BSe (R-3m)
functional: vdW-DF3-opt2
remark: doubtful: it includes the strain energy of another functional's geometry
formation energy from the elements: -0.18 eV atom⁻¹

Nb6C3N2 (C2/m)
functional: r²SCAN
average of the 5 shortest interatomic distances from the Nb site: 2.206 Å

Mo3Mn (Cmmm)
functional: r2SCAN+SOC
net spin moment: 0.66 μB/atom

La2AsTe (R-3m), ε_biax = -1% in the (11-20) plane
functional: r²SCAN
unit-cell parameter c: 22.17 Å
theoretical density: 6.319 g/cc
mean nearest-neighbor separation: 3.089 Å
shortest As–neighbor distance in the first coordination shell: 3.032 Å
distance from As to its farthest first-shell neighbor: 3.059 Å
ε_zz (z normal to the (11-20) plane): 0.772 %

magnesium metastannate (P21/m), ε_biax = +3% in the (001) plane
functional: HSE06+D3(BJ)
cell volume per atom: 13.8 Å3/atom

chalcopyrite cadmium germanium arsenide
functional: PET-OMat-S (machine-learned potential)
formation energy from the elements: -0.08 eV atom⁻¹
experiment: formation enthalpy = -64.8 kJ/mol

MnFePtGa (F-43m), lattice parameters set to MnFeNiGa values
functional: MACE-MPA-0 (machine-learned potential)
lowest zone-centre optic mode frequency (negative when imaginary): 202.9 cm⁻¹

BaSr3S4 (Cmmm)
functional: r²SCAN
cell volume per atom: 29.0 Å3/atom

Ge3Si2C (P3m1), ε_biax = -0.5% in the (10-10) plane
functional: SevenNet-0 (machine-learned potential)
lowest zone-centre optic mode frequency (negative when imaginary): 71.33 cm⁻¹

Ca2MgO3 (Immm)
functional: GGA-PBEsol
remark: doubtful: two programs disagree under PBEsol
lowest zone-centre optic mode frequency (negative when imaginary): 66.93 cm⁻¹

BGa4P4Sb (R3m)
functional: PET-MAD-S 1.6 (machine-learned potential)
formation energy from the elements: -0.20 eV atom⁻¹

PtLiZn (I4mm)
functional: GGA-PBEsol
formation energy from the elements: -0.47 eV atom⁻¹

LiSrAs (P4/nmm)
functional: r²SCAN
formation energy from the elements: -1.22 eV atom⁻¹

Cs2OsO2F4 (C2/m), -2.4% uniaxial strain along [001]
functional: HSE
calculated energy gap: 3.17 eV

CaLaCu4 (Imm2)
functional: r²SCAN
theoretical density: 6.284 g/cc
mean nearest-neighbor separation: 2.675 Å
cell length a: 4.358 Å
b: 7.146 Å
unit-cell parameter c: 7.350 Å
average of the 10 shortest interatomic distances from the Cu site: 2.894 Å

HfVAl (P4/nmm)
functional: PET-OMat-S (machine-learned potential)
remark: doubtful: the cell is unstable against strain in DFT
C11: 110.3 GPa
C12: 133.3 GPa
C13: 103.3 GPa
C33: 215.0 GPa
C44: 70.39 GPa

GaO (Immm)
functional: r²SCAN
cell volume per atom: 13.5 Å3/atom

BaCu2GeSe4 (I222), ε_biax = -0.75% in the (001) plane
functional: PBE0
E_strained − E_unstrained: 0.604 meV per atom
mean in-plane stress (negative in compression): -0.493 GPa

Cd3Zn2S4Te (R3m)
functional: r²SCAN
m_e*: 0.15 m0

Nb5Sn (Cmmm)
functional: r²SCAN
cell volume per atom: 18.5 Å3/atom

Zr2TiCu (P4/mmm)
functional: SOGGA
calculated energy gap: 0.00 eV

Ge3Si (P3m1)
functional: r²SCAN
remark: without LO-TO splitting
maximum zone-center phonon frequency (no LO-TO splitting): 474 cm⁻¹

Ag2CuZn (P4mm)
functional: PET-MAD-S 1.6 (machine-learned potential)
incompressibility: 96 GPa

LaAuS2 (P21/m)
functional: GGA-PBEsol
remark: doubtful
hole eff. mass (directional harmonic avg.): 0.397 m0

Lu4Cu4O4SSe3 (P4mm)
functional: PET-OMAD-S (machine-learned potential)
remark: doubtful: it relaxed to a cell whose proportions differ from the given one's by over 8%
arithmetic mean of the Voigt and Reuss shear moduli: 26.92 GPa
VRH-averaged elastic modulus E: 72.98 GPa
C11: 142.3 GPa
C12: 58.67 GPa
C13: 60.75 GPa
C33: 115.7 GPa

Al2CTe (I-42d)
functional: rMGGAC
hole eff. mass (directional harmonic avg.): 0.497 m0

Ti3MoSi2 (Cmmm)
functional: GGA-PBEsol
incompressibility: 168 GPa

In4N2PAs (I-42m)
functional: PET-OMat-S (machine-learned potential)
remark: without LO-TO splitting
maximum zone-center phonon frequency (no LO-TO splitting): 438 cm⁻¹

PbMg3Se2Te2 (Amm2)
functional: rSCAN
calculated lowest direct band-gap energy E_dir: 2.589 eV

CaMgSi2Al (I-4m2)
functional: MACE-MPA-0 (machine-learned potential)
lowest zone-centre optic mode frequency (negative when imaginary): 134.0 cm⁻¹

MnCo4Ga3 (R-3m)
functional: LDA
density of states N(E) averaged over approximately E_F ± 0.2 eV: 0.549 states/eV per atom
spin polarization near the Fermi level: 46.45 %
highest spin magnetic moment among all atomic sites: 2.887 Bohr magnetons

CaInO2Br (C2/m)
functional: MACE-MPA-0 (machine-learned potential)
incompressibility: 49 GPa